Computed values

| Crystal | Space group | Case | Theory | Remark | Result |
|---|---|---|---|---|---|
| 2H-molybdenum diselenide | - | electron transport | r²SCAN with spin–orbit coupling | The undoped crystal's own electrons and holes change the coefficient by 10 μV/K or more up to 10¹⁸ per cm³ at 900 K, and the second set's often at heavier doping and lower temperature too. Those values hang on the gap, and on giving electrons and holes the same relaxation time. r2SCAN usually makes a gap too narrow. HSE06 gives these bands a gap of 1.46 eV | Seebeck coefficient α for a doping density of 1e+18/cm³ at 300 K -628 μV/K; Seebeck coefficient α for a doping density of 1e+19/cm³ at 300 K -431 μV/K; Seebeck coefficient α for a doping density of 1e+20/cm³ at 300 K -245 μV/K; Seebeck coefficient α for a doping density of 1e+21/cm³ at 300 K -100 μV/K |
| Li2VO6P | Pna2_1 | positive charge carriers (holes) | r²SCAN with spin–orbit coupling | The holes are so heavy that they may hop rather than move in bands, which the calculation assumes | Seebeck coefficient α for a doping density of 1e+18/cm³ at 300 K 768 μV/K; Seebeck coefficient α for a doping density of 1e+19/cm³ at 300 K 570 μV/K; Seebeck coefficient α for a doping density of 1e+20/cm³ at 300 K 372 μV/K; Seebeck coefficient α for a doping density of 1e+21/cm³ at 300 K 176 μV/K |
| K2PtBr4 (potassium tetrabromoplatinate(II)) | P4/mmm | positive charge carriers (holes) | r²SCAN with spin–orbit coupling | The undoped crystal's own electrons and holes change the coefficient by 10 μV/K or more up to 10¹⁸ per cm³ at 900 K, and the second set's often at heavier doping and lower temperature too. Those values hang on the gap, and on giving electrons and holes the same relaxation time. r2SCAN usually makes a gap too narrow. HSE06 gives these bands a gap of 2.53 eV | Seebeck coefficient α for a doping density of 1e+18/cm³ at 300 K 664 μV/K; Seebeck coefficient α for a doping density of 1e+19/cm³ at 300 K 466 μV/K; Seebeck coefficient α for a doping density of 1e+20/cm³ at 300 K 276 μV/K; Seebeck coefficient α for a doping density of 1e+21/cm³ at 300 K 128 μV/K |
| Al2Si4O12 | P-1 | electron transport | r²SCAN with spin–orbit coupling | The electrons are so heavy that they may hop rather than move in bands, which the calculation assumes | Seebeck coefficient α for a doping density of 1e+18/cm³ at 300 K -694 μV/K; Seebeck coefficient α for a doping density of 1e+19/cm³ at 300 K -496 μV/K; Seebeck coefficient α for a doping density of 1e+20/cm³ at 300 K -299 μV/K; Seebeck coefficient α for a doping density of 1e+21/cm³ at 300 K -107 μV/K |
| Pr2O2Se (praseodymium oxyselenide) | P-3m1 | positive charge carriers (holes) | r²SCAN with spin–orbit coupling | - | Seebeck coefficient α for a doping density of 1e+18/cm³ at 300 K 491 μV/K; Seebeck coefficient α for a doping density of 1e+19/cm³ at 300 K 296 μV/K; Seebeck coefficient α for a doping density of 1e+20/cm³ at 300 K 130 μV/K; Seebeck coefficient α for a doping density of 1e+21/cm³ at 300 K 39 μV/K |
| Mg3BN3 | P4/mmm | electrons | r²SCAN with spin–orbit coupling | The undoped crystal's own electrons and holes change the coefficient by 10 μV/K or more up to 10¹⁸ per cm³ at 600 K and up to 10¹⁹ at 900 K, and the second set's often at heavier doping and lower temperature too. Those values hang on the gap, and on giving electrons and holes the same relaxation time. r2SCAN usually makes a gap too narrow. HSE06 gives these bands a gap of 1.26 eV | Seebeck coefficient α for a doping density of 1e+18/cm³ at 300 K -349 μV/K; Seebeck coefficient α for a doping density of 1e+19/cm³ at 300 K -165 μV/K; Seebeck coefficient α for a doping density of 1e+20/cm³ at 300 K -49 μV/K |
| K5AuAs2 | P63/mmc | holes | HSE06 with spin–orbit coupling | - | Seebeck coefficient α for a doping density of 1e+18/cm³ at 300 K 736 μV/K; Seebeck coefficient α for a doping density of 1e+19/cm³ at 300 K 538 μV/K; Seebeck coefficient α for a doping density of 1e+20/cm³ at 300 K 344 μV/K; Seebeck coefficient α for a doping density of 1e+21/cm³ at 300 K 156 μV/K |
| 2H-WS2 | P63/mmc | electrons | r²SCAN with spin–orbit coupling | The undoped crystal's own electrons and holes change the coefficient by 10 μV/K or more up to 10¹⁸ per cm³ at 900 K, and the second set's often at heavier doping and lower temperature too. Those values hang on the gap, and on giving electrons and holes the same relaxation time. r2SCAN usually makes a gap too narrow. HSE06 gives these bands a gap of 1.60 eV | Seebeck coefficient α for a doping density of 1e+18/cm³ at 300 K -622 μV/K; Seebeck coefficient α for a doping density of 1e+19/cm³ at 300 K -425 μV/K; Seebeck coefficient α for a doping density of 1e+20/cm³ at 300 K -238 μV/K; Seebeck coefficient α for a doping density of 1e+21/cm³ at 300 K -86 μV/K |
| Cu2HgSiSeS3 | Cm | electrons | HSE06 with spin–orbit coupling | - | Seebeck coefficient α for a doping density of 1e+18/cm³ at 300 K -286 μV/K; Seebeck coefficient α for a doping density of 1e+19/cm³ at 300 K -118 μV/K; Seebeck coefficient α for a doping density of 1e+20/cm³ at 300 K -36 μV/K |
| YSeO3F | P2_1/c | positive charge carriers (holes) | r²SCAN with spin–orbit coupling | - | Seebeck coefficient α for a doping density of 1e+18/cm³ at 300 K 736 μV/K; Seebeck coefficient α for a doping density of 1e+19/cm³ at 300 K 537 μV/K; Seebeck coefficient α for a doping density of 1e+20/cm³ at 300 K 340 μV/K; Seebeck coefficient α for a doping density of 1e+21/cm³ at 300 K 147 μV/K |
| SrHfO3 (strontium hafnate) | Cmcm | electron transport | HSE06 with spin–orbit coupling | - | Seebeck coefficient α for a doping density of 1e+18/cm³ at 300 K -447 μV/K; Seebeck coefficient α for a doping density of 1e+19/cm³ at 300 K -254 μV/K; Seebeck coefficient α for a doping density of 1e+20/cm³ at 300 K -96 μV/K; Seebeck coefficient α for a doping density of 1e+21/cm³ at 300 K -41 μV/K |
| CuMgLaP2 | P3m1 | electron transport | HSE06 with spin–orbit coupling | - | Seebeck coefficient α for a doping density of 1e+18/cm³ at 300 K -542 μV/K; Seebeck coefficient α for a doping density of 1e+19/cm³ at 300 K -346 μV/K; Seebeck coefficient α for a doping density of 1e+20/cm³ at 300 K -163 μV/K; Seebeck coefficient α for a doping density of 1e+21/cm³ at 300 K -63 μV/K |